Calculated properties

[MACE-MPA-0 (machine-learned potential)] B6P3BiSb2 in P3m1: volume = 15 Å³ per atom
[PET-OMat-S (machine-learned potential)] Bi4Ni3PdZr3 in Pm: volume = 21 Å³ per atom